Computed values

Compound & Symmetry & System & Theory & Remark & ΔEf [eV] \\
\hline
Sn₈Ge₂S₉Se & P1 & neutral S vacancy (site 9 of 9), 40-atom supercell, elemental reference states & PET-OMAD-S (machine-learned potential) & - & 1.75 \\
Ni2CuAl5 & R3m & neutral Al vacancy (site 2 of 5), 32-atom cell, from the pure elements & hybrid DFT (HSE06) & doubtful: it includes the strain energy of another functional's geometry & 0.87 \\
HfCrAlC & P6̄m2 & neutral Hf vacancy, 32-atom supercell, elemental reference states & rev-vdW-DF2 & doubtful: it includes the strain energy of another functional's geometry & 4.24 \\
Ti₂Ni₂Cu₂InAl & P4̄m2 & neutral Ti vacancy (14-fold site), 32-atom supercell, elemental reference states & hybrid DFT (HSE06) & doubtful: it includes the strain energy of another functional's geometry & 2.22 \\